BEEF-vdW run on LaCrO4 [I41/a], at the lattice parameters of LaMoO4 finished: net magnetic moment μ = 0.17 μ_B/atom
r2SCAN+rVV10 run on TiMoWO9 [P4mm] finished: net magnetic moment μ = 0.16 μ_B/atom
TM run on Ir3WO8 [Immm] finished: net magnetic moment μ = 0.04 μ_B/atom
PBEsol+SOC run on TiMoReS6 [P3m1], at the lattice parameters of TiMoReSe6 (remark: doubtful) finished: net magnetic moment μ = 0.00 μ_B/atom
MS1 run on BaAg2MnTe4 [I222] finished: net magnetic moment μ = 0.44 μ_B/atom
TM run on MnGe2 [P4/mmm], ferromagnetic order finished: net magnetic moment μ = 0.28 μ_B/atom
HSE run on Ca3Ni2O6 [R-3c] finished: net magnetic moment μ = 0.18 μ_B/atom
r2SCAN+SOC run on FeTe [P63/mmc] finished: net magnetic moment μ = 1.40 μ_B/atom
HSE run on TaNb2MoCo8 [P3m1] finished: net magnetic moment μ = 1.61 μ_B/atom
r²SCAN run on BaCdMnO4 [Fmm2] finished: net magnetic moment μ = 0.00 μ_B/atom
r²SCAN run on CuAl4MnSe8 [R3m] finished: net magnetic moment μ = 0.29 μ_B/atom
TASK run on FeTeCl7 [P1] finished: net magnetic moment μ = 0.56 μ_B/atom
DFT-LDA run on CsCrSO6 [P312], ↑↑↓ spin order finished: net magnetic moment μ = 0.04 μ_B/atom
WC run on PuCo3 [R-3m], +1.5% equibiaxial strain in (0001) (remark: doubtful) finished: net magnetic moment μ = 0.42 μ_B/atom
HISS run on MnCl2 [P21], at the lattice parameters of CrCl2 finished: net magnetic moment μ = 0.00 μ_B/atom
GGA-PBEsol run on MnFe9CoPt [I4/mmm], I4/mmm configuration, 100% heteroatomic pairs finished: net magnetic moment μ = 2.14 μ_B/atom
HSE run on Fe5Ni7 [Cmmm] finished: net magnetic moment μ = 1.75 μ_B/atom
r²SCAN run on Ta3MnIr4 [Cmmm] finished: net magnetic moment μ = 0.25 μ_B/atom
DFT-LDA run on NpH3 [P-3m1], +3.6% biaxial strain in the (0001) plane finished: net magnetic moment μ = 0.00 μ_B/atom
GGA-PBEsol run on Cu2MnF6 [C2/m] finished: net magnetic moment μ = 0.33 μ_B/atom
DFT-LDA run on Co2FeNi3 [P4/mmm] finished: net magnetic moment μ = 1.25 μ_B/atom
r²SCAN run on Fe4CoRh [F-43m] finished: net magnetic moment μ = 2.34 μ_B/atom
GGA-PBEsol run on CrTi2MoN4 [R3m] finished: net magnetic moment μ = 0.28 μ_B/atom
r²SCAN run on UGeSe [I4/mmm], uniaxial [001] strain of +1.5%, laterally clamped finished: net magnetic moment μ = 0.70 μ_B/atom